Simulation summary

1. Ca2Ni3CuSnSi in P3m1, trigonal: SOGGA N(E) within ~0.2 eV of EF 0.538 states/eV per atom
2. nickel lead arsenide (Ni5PbAs) in P4/mmm, tetragonal, on the lattice of Ni5GeAs: HISS N(E) within ~0.2 eV of EF 0.319 states/eV per atom
3. Ru3RhAl4 intermetallic in Cmmm, orthorhombic: hybrid DFT (HSE06) N(E) within ~0.2 eV of EF 0.338 states/eV per atom
4. Al5NAs3Sb in Cm, monoclinic: DFT-PBEsol N(E) within ~0.2 eV of EF 0.061 states/eV per atom
5. BaNiCu2 intermetallic in R3m, rhombohedral: M11-L N(E) within ~0.2 eV of EF 0.679 states/eV per atom, avg. Fermi velocity vF 3.828 10⁵ m/s
6. SnBiS in C2/m, at 1.5 GPa: vdW-DF-cx N(E) within ~0.2 eV of EF 0.239 states/eV per atom
7. Sc2AuIn3 intermetallic in P3m1, trigonal: DFT (LDA) N(E) within ~0.2 eV of EF 0.288 states/eV per atom
8. TaPtSe3Te in Cm, monoclinic, +1% biaxial strain in the (100) plane: r2SCAN+D3(BJ) N(E) within ~0.2 eV of EF 0.549 states/eV per atom, strain energy Es 1.751 meV per atom, average of the two in-plane principal stresses (tension taken as positive) 1.228 GPa
9. Mn2CrGeS6 in R3: DFT (r2SCAN) N(E) within ~0.2 eV of EF 0.278 states/eV per atom, spin polarization around the Fermi energy 40.58 %, largest atomic spin magnetic moment 3.894 μB
10. TaNb4VC3 in Cm: revTPSS N(E) within ~0.2 eV of EF 0.412 states/eV per atom
11. Fe4RhPd2Ni intermetallic in P4/mmm, tetragonal: DFT (r2SCAN) N(E) within ~0.2 eV of EF 0.657 states/eV per atom, spin polarization around the Fermi energy -55.89 %, largest atomic spin magnetic moment 3.090 μB
12. Y4Co4InGa intermetallic in C2, monoclinic, no spin: rMS-RPBEl N(E) within ~0.2 eV of EF 0.879 states/eV per atom